1. Cu2Ni3Sn2 intermetallic in Cm, +1.5% shear strain between [100] and [010]: DFT (PBEsol) calculated band gap 0.0 eV
2. D1a WNi4, +1.2% uniaxial strain along [110]: DFT (LDA) calculated band gap 0.0 eV
3. NbV2C2 (niobium vanadium carbide) in R-3m, on the lattice of HfV2C2: DFT (LDA) calculated band gap 0.0 eV
4. In2AlSe4 (indium aluminum selenide) in I-42m: hybrid DFT (HSE06) calculated band gap 0.0 eV
5. pyrite-type platinum pernitride, +1.6% biaxial strain in the (001) plane: HISS calculated band gap 3.0 eV
6. N1 O2 Pb1 Ta1 in P4/mmm: rSCAN calculated band gap 0.7 eV
7. AlBiTe (aluminum bismuth telluride) in Pnma: DFT (r2SCAN) calculated band gap 1.3 eV
8. Ag1 Ba1 Hf1 Li1 S4 in P-42c: optB88-vdW calculated band gap 1.8 eV
9. Ga2SbP in Pmc21: TPSS calculated band gap 0.3 eV
10. PtTaNbTe6 (platinum tantalum niobium telluride) in Cm, +3% biaxial strain in the (001) plane, other dimensions held: hybrid DFT (HSE06) calculated band gap 0.0 eV
11. PbCdSe2 in P3m1: evGW0@r2SCAN calculated band gap 1.6 eV
12. GaAl3As2P2 in Pm: DFT (LDA) calculated band gap 1.3 eV